First-principles data

Formula & Symmetry & Method & Result \\
\hline
BaIrGe$_{2}$P & I4mm & r²SCAN & net magnetization 0.00 μB per atom \\
GdAl$_{2}$Si$_{2}$ & P-3m1 & GGA-PBE & density ρ 4.35 g/cm³; formation energy ΔE$_{cp}$ relative to the most competing phases -5 meV atom⁻¹; cohesive energy E$_{c}$ 4.32 eV/atom; total DOS at the Fermi energy 0.43 per eV per atom \\